crystal; space group; case; theory; mean-field T_N from exchange constants fitted to magnetic orderings [K]
tetragonal KCoO2; I-42d, no. 122; transition: Néel; r2SCAN+U fit to orders, mean field; 1131